| formula | space group | functional | hole mass (harmonic mean over directions) [m_e] |
|---|---|---|---|
| Al₅PSb₄ | R3m | r²SCAN | 0.229 |